Calculated properties

## BiSb3Se4Te2 (Pm), sheet, 2 layers
HSE06@PBE results
calculated minimum vertical band gap: 0.854 eV

## MgSiO3 (C2/m), (100) surface, 18.9 Å film
MACE-MPA-0 (machine-learned potential) results
surface energy σ: 0.20 J/m^2

## rock-salt yttrium antimonide (Fm-3m), (110) surface, 6.5 Å slab
r2SCAN meta-GGA results
remark: doubtful
E_vac − EF: 3.98 eV

## willemite-II silicon nitride (I-43d), point defect V_Si (q = 0), 28-site supercell
DFT (PBE) results
remark: doubtful
maximum local spin moment: 0.444 Bohr magnetons